First-principles data

- α-cristobalite SiO<sub>2</sub>(101) with a single-silanol density of 4.9 nm⁻², reaction O-SiH2(NEt2)* + H2 → O-SiH3* + HNEt2 (co-reactant's ligand exchange; following O-H* + SiH2(NEt2)2 → O-SiH2(NEt2)* + HNEt2; the grafted Si is bonded to one O of the surface), slab area 1.63 nm² per cell: transition-state theory on HSE06-D3(BJ)//r²SCAN+rVV10 with a CCSD(T) cluster correction (remark: r2SCAN+rVV10 missed its lab check on barriers; a lower path may exist) log10 reaction rate (s⁻¹ per free site, from the gas, 1 Torr, 100 °C) -24.1, log10 reaction rate (s⁻¹ per free site, from the gas, 1 Torr, 200 °C) -18.2, log10 reaction rate (s⁻¹ per free site, from the gas, 1 Torr, 300 °C) -14.3, log10 reaction rate (s⁻¹ per free site, from the gas, 1 Torr, 400 °C) -11.6